formula	space group	case	method	result	expt.
potassium magnesium fluoride (K<sub>2</sub>MgF<sub>4</sub>)	#139	-	PBE0	calculated smallest direct gap 9.62 eV; density 2.82 g/cc; energy relative to competing phases -3 meV atom⁻¹	density = 2.88 g/cm³ (pycnometry)
CuBe	Pm-3m	(211) surface	DFT (PBE)	γ<sub>surf</sub> 1.97 J/m²	-